First-principles data

| crystal | space group | system | method | remark | total spin magnetic moment of the cell [μB] | maximum atom-resolved spin moment [μB] |
|---|---|---|---|---|---|---|
| TiBa$_2$S$_3$Se | Immm, No. 71 | Cl$_{\mathrm{Se}}$ defect, 1 in 5 | DFT (r2SCAN) | doubtful | 0.111 | 0.028 |
| AlInO$_3$ | R3, No. 146 | v$_{\mathrm{Al}}^{×}$ defect (site 1 of 2), 40-atom cell | DFT (LDA) | - | 3 | 0.477 |
| orthorhombic V$_2$O$_5$ | Pmmn, No. 59 | Mn$_{\mathrm{V}}$ defect, 1 in 8 | DFT (LDA) | - | 0.000 | 0.000 |
| yavapaiite-type ZrBaP$_2$O$_8$ | - | F$_{\mathrm{O}}$ defect (site 3 of 3), 1 in 24 | DFT (r2SCAN) | - | 1 | 0.438 |
| tetragonal SiS$_2$ | I$\bar{4}$2d, No. 122 | vanadium atom occupying a silicon lattice site, 1 in 8 | DFT (r2SCAN) | - | 1 | 0.982 |
| CdSiP$_2$ | I$\bar{4}$2d, No. 122 | Sn$_{\mathrm{Cd}}$ defect, 1 in 8 | MVS | doubtful | 0.455 | 0.064 |
| ordered Hf$_{0.75}$Ti$_{0.25}$O$_2$ | P$\bar{4}$3m, No. 215 | P$_{\mathrm{O}}$ defect (3-fold site), 1 in 16 | WC | - | 1 | 0.442 |
| Al$_2$InN$_3$ | R3, No. 146 | Sn$_{\mathrm{Al}}$ defect (site 2 of 2), 1 in 8 | r2SCAN+D3(BJ)-ATM | doubtful | 0.125 | 0.031 |